Formula & Space group & Case & Theory & Remark & Result \\
\hline
CsRbK$_2$Lu$_4$P$_4$O$_2$ & Amm2 & - & DFT (r2SCAN) & - & enthalpy of formation -1.70 eV per atom \\
Zn$_2$CdTe$_3$ & Cmc2$_1$ & (100) surface plane, slab thickness = 13.1 Å & r²SCAN+rVV10 & - & IP 5.61 eV \\
AuSn$_2$Sb & R$\bar{3}$m & - & DFT (r2SCAN) & - & atomic volume 25.8 A^3/atom \\
SrMgZn2F8 & Cmmm & (010) surface, 3.5 Å film & hybrid DFT (HSE06) & - & IP 8.24 eV \\
WMoS$_2$Se$_2$ & Pmm2 & neutral molybdenum on the selenium site (next to 2 Mo and 1 W), 24 atoms/cell & DFT-LDA & - & total spin moment m$_s$ of the cell 1.961 Bohr magnetons; maximum local spin moment 1.419 Bohr magnetons \\
Hf$_2$Ta$_4$Si$_3$Ge & Amm2 & - & DFT (r2SCAN) & - & volumetric mass density 12.51 g/cm3; average nearest-neighbour interatomic distance 2.573 Å; length of lattice vector a 3.494 Å; lattice constant b 9.683 Å; c lattice constant 9.711 Å; Si–neighbour distance averaged over the 9 closest atoms 2.648 Å \\
PdAgO$_2$ & C2/m & neutral palladium monovacancy (4-fold site), 24-atom supercell, referenced to the pure elements & optB88-vdW & doubtful: it includes the strain energy of another functional's geometry & E$_{form}$ 2.01 eV \\
Mg$_3$AuAg$_2$ & P4/mmm & (101) surface plane, slab thickness = 9.3 Å & hybrid DFT (HSE06) & - & work function 3.56 eV \\
Ba2SrCaSeS3 & Pm & - & hybrid DFT (HSE06) & - & calculated bandgap 3.02 eV \\
InSiO$_3$ & P$\bar{3}$1m & - & r²SCAN+D4 & - & enthalpy of formation -2.41 eV per atom \\
InAl$_3$As$_2$Sb$_2$ & R3m & neutral antimony on the indium site, 32 atoms/cell & DD-r²SCANH & doubtful: the step to a band edge, which was taken from another method's bands, may not hold here & calculated largest eigenvalue gap in the neighborhood of the Fermi level 0.298 eV; calculated HOMO-LUMO gap 0.298 eV \\
CuHgF$_5$ & P$\bar{1}$ & neutral fluorine monovacancy (next to 2 Cu), 28 atoms/cell & HISS & - & calculated HOMO-LUMO gap 1.442 eV; total spin moment m$_s$ of the cell 1 Bohr magnetons; maximum local spin moment 1.335 Bohr magnetons \\
TaW4Mo3 & Pmmm & neutral Mo-on-Ta antisite, 32-atom cell, from the pure elements & PET-MAD-S 1.6 (machine-learned potential) & - & E$_{form}$ 0.23 eV \\
Rb$_2$PtBr$_2$I$_4$ & I4/mmm & selenium-for-bromine substitution, 1 out of 8 & r²SCAN+D3(BJ) & - & substitutional energy 1.93 eV \\
CrB-type titanium monoboride & - & (100) surface plane, slab thickness = 9.8 Å & DFT-LDA & - & work function 4.04 eV \\
Ba$_5$Bi$_2$O$_2$ & P4/mmm & - & DFT (r2SCAN) & - & length of lattice vector a 5.394 Å; c lattice constant 10.67 Å \\
ScPt$_6$In & P4/mmm & germanium-for-indium substitution, 1 out of 4 & DFT (r2SCAN) & - & N(E) within ~0.4 eV of E$_F$ 0.557 states/eV per atom \\
CaMgGa2 & Fm-3m & (110) surface, 9.8 Å film & DFT (r2SCAN) & doubtful & work function 3.33 eV \\
In$_2$GaAl$_3$As$_6$ & P1 & thallium-for-gallium substitution, 1 out of 4 & GW (G0W0@r²SCAN) & - & calculated largest eigenvalue gap in the neighborhood of the Fermi level 1.403 eV; calculated HOMO-LUMO gap 1.403 eV \\
BaAuCu & P-6m2 & Zn substituting for Au, 1 in 8 & DFT (r2SCAN) & - & length of lattice vector a 4.520 Å; c lattice constant 4.499 Å; avg. dopant–NN distance (3 neighbors) 2.514 Å; lattice volume change on a per-atom basis 0.012 % \\
famatinite-type InGa3P4 & I-42m & Cd substituting for In, 1 in 4 & DFT (r2SCAN) & - & substitutional energy 1.18 eV \\
Hf$_3$ZrC$_2$N$_2$ & R3m & (11$\bar{2}$0) surface plane, slab thickness = 4.8 Å & HISS & - & N(E) within ~0.2 eV of E$_F$ 0.207 states/eV per atom \\
titanium trialuminide (TiAl$_3$) & I4/mmm & niobium-for-aluminum substitution (site 3 of 5), x_Nb = 4.17% & SCAN & - & N(E) within ~0.4 eV of E$_F$ 0.403 states/eV per atom \\
Mg$_5$Sc$_3$ & Cmmm & manganese-for-scandium substitution (14-fold site), 1 out of 12 & hybrid DFT (HSE06) & doubtful & total spin moment m$_s$ of the cell 3.82 Bohr magnetons \\